Calculated properties

crystal  space group  system  method  remark  result
Pb4SnSe5  C2/m  (110) surface, 8.1 Å film  PBEsol  -  conduction band minimum below the vacuum level 3.81 eV
Ti5VPb2O  Cm  -  LDA  doubtful: it includes the strain energy of another functional's geometry  enthalpy of formation -0.76 eV atom⁻¹
ZrTaTiWC4  Cm  -  LDA  -  near-Fermi-level density of states (DOS, window half-width ≈ 0.4 eV) 0.354 states/eV per atom
SrCaY4O8  F-43m  -  DD-r2SCANH  -  calculated bandgap energy 6.71 eV